Computed values

Cd4AuAgZr2 (space group Amm2, no. 38)
functional: MACE-MPA-0 (machine-learned potential)
isotropic shear modulus μ (Hill approximation): 30.96 GPa
Hill-averaged Young's modulus: 82.28 GPa
isotropic Poisson ratio (VRH): 0.329
polycrystalline longitudinal elastic wave velocity vl: 3.611 km s⁻¹
polycrystalline shear wave velocity: 1.823 km s⁻¹
θD^el: 221.0 K

Pd4RhSc5 (space group P4/mmm, no. 123)
functional: MACE-MPA-0 (machine-learned potential)
isotropic shear modulus μ (Hill approximation): 36.40 GPa
Hill-averaged Young's modulus: 97.99 GPa
elastic tensor component C11: 146.5 GPa
elastic tensor component C12: 84.95 GPa
elastic tensor component C13: 88.13 GPa
elastic tensor component C33: 140.2 GPa

Nb3B4 (space group Immm, no. 71)
functional: PET-MAD-S 1.6 (machine-learned potential)
isotropic shear modulus μ (Hill approximation): 190.0 GPa
Hill-averaged Young's modulus: 445.9 GPa
isotropic Poisson ratio (VRH): 0.173
polycrystalline longitudinal elastic wave velocity vl: 8.139 km s⁻¹
polycrystalline shear wave velocity: 5.116 km s⁻¹
θD^el: 765.3 K

RuBaN3 (space group Cmcm, no. 63)
functional: MACE-MPA-0 (machine-learned potential)
isotropic shear modulus μ (Hill approximation): 24.16 GPa
Hill-averaged Young's modulus: 65.55 GPa
isotropic Poisson ratio (VRH): 0.356
polycrystalline longitudinal elastic wave velocity vl: 4.413 km s⁻¹
polycrystalline shear wave velocity: 2.084 km s⁻¹
θD^el: 272.9 K